First-principles data

AgK₃O₂ in Ibam, orthorhombic | r²SCAN with spin–orbit coupling | valence-band spin splitting Δv 0.00 meV | coefficient α of the SOC-induced valence-band spin splitting 0.00 eV Å | SOC-induced conduction-band spin splitting 0.00 meV | CB spin-splitting coefficient α 0.00 eV Å
HfCl4 in C2/c | r²SCAN with spin–orbit coupling | valence-band spin splitting Δv 0.00 meV | coefficient α of the SOC-induced valence-band spin splitting 0.00 eV Å | SOC-induced conduction-band spin splitting 0.00 meV | CB spin-splitting coefficient α 0.00 eV Å
ordered Sn₀.₁₂₅Ge₀.₈₇₅Te in R3m, rhombohedral | r²SCAN with spin–orbit coupling | valence-band spin splitting Δv 10 meV | coefficient α of the SOC-induced valence-band spin splitting 0.59 eV Å | SOC-induced conduction-band spin splitting 27 meV | CB spin-splitting coefficient α 0.06 eV Å
Sr3Te2Se in P-3m1 | r²SCAN with spin–orbit coupling | valence-band spin splitting Δv 0.00 meV | coefficient α of the SOC-induced valence-band spin splitting 0.00 eV Å | SOC-induced conduction-band spin splitting 0.00 meV | CB spin-splitting coefficient α 0.00 eV Å
ulexite (NaCaB₅O₆(OH)₆·5H₂O) | r²SCAN with spin–orbit coupling | valence-band spin splitting Δv 0.00 meV | coefficient α of the SOC-induced valence-band spin splitting 0.00 eV Å | SOC-induced conduction-band spin splitting 0.00 meV | CB spin-splitting coefficient α 0.00 eV Å
Na₃(NO₃)(SO₄)·H₂O in P2₁/m, monoclinic | r²SCAN with spin–orbit coupling | valence-band spin splitting Δv 0.00 meV | coefficient α of the SOC-induced valence-band spin splitting 0.00 eV Å | SOC-induced conduction-band spin splitting 0.00 meV | CB spin-splitting coefficient α 0.00 eV Å
double perovskite HfMgLa₂O₆ | r²SCAN with spin–orbit coupling | valence-band spin splitting Δv 0.00 meV | coefficient α of the SOC-induced valence-band spin splitting 0.00 eV Å | SOC-induced conduction-band spin splitting 0.00 meV | CB spin-splitting coefficient α 0.00 eV Å
C10H24CdCl2N4S2 in P-1 | r²SCAN with spin–orbit coupling | valence-band spin splitting Δv 0.00 meV | coefficient α of the SOC-induced valence-band spin splitting 0.00 eV Å | SOC-induced conduction-band spin splitting 0.00 meV | CB spin-splitting coefficient α 0.00 eV Å
Ga₂Ba₃Se₆ in C2/c, monoclinic | r²SCAN with spin–orbit coupling | valence-band spin splitting Δv 0.00 meV | coefficient α of the SOC-induced valence-band spin splitting 0.00 eV Å | SOC-induced conduction-band spin splitting 0.00 meV | CB spin-splitting coefficient α 0.00 eV Å
InB₃O₆ in C2, monoclinic | r²SCAN with spin–orbit coupling | valence-band spin splitting Δv 0.00 meV | SOC-induced conduction-band spin splitting 0.00 meV
PtAg₂Cl₆ in R-3, rhombohedral | r²SCAN with spin–orbit coupling | valence-band spin splitting Δv 0.00 meV | coefficient α of the SOC-induced valence-band spin splitting 0.00 eV Å | SOC-induced conduction-band spin splitting 0.00 meV | CB spin-splitting coefficient α 0.00 eV Å
SrCs₂I₄ in C2/m, monoclinic | r²SCAN with spin–orbit coupling | valence-band spin splitting Δv 0.00 meV | coefficient α of the SOC-induced valence-band spin splitting 0.00 eV Å | SOC-induced conduction-band spin splitting 0.00 meV | CB spin-splitting coefficient α 0.00 eV Å
CuCdGaS3 in Cm | r²SCAN with spin–orbit coupling | valence-band spin splitting Δv 2 meV | SOC-induced conduction-band spin splitting 0.00 meV | CB spin-splitting coefficient α 0.08 eV Å
Ga₂CaBr₆ in R3, rhombohedral | r²SCAN with spin–orbit coupling | valence-band spin splitting Δv 15 meV | coefficient α of the SOC-induced valence-band spin splitting 0.09 eV Å | SOC-induced conduction-band spin splitting 0.00 meV
C12H15Cl3NO5P in P21 | r²SCAN with spin–orbit coupling | valence-band spin splitting Δv 0.00 meV | SOC-induced conduction-band spin splitting 6 meV
C₁₄H₁₂Ag₂N₈S₂ in Aea2, orthorhombic | r²SCAN with spin–orbit coupling | valence-band spin splitting Δv 16 meV | coefficient α of the SOC-induced valence-band spin splitting 0.19 eV Å | SOC-induced conduction-band spin splitting 0.00 meV